## Be4ZrC3 (R-3m)
DFT-PBE results
volume per atom: 8 Å3/atom

## ordered InSe0.5S0.5 (R3m)
DFT (r2SCAN) results
volume per atom: 29 Å3/atom

## ScCuF6 (P21/c)
DFT-PBE results
volume per atom: 15 Å3/atom

## MnClF (Pmn21)
r²SCAN+U results
volume per atom: 17 Å3/atom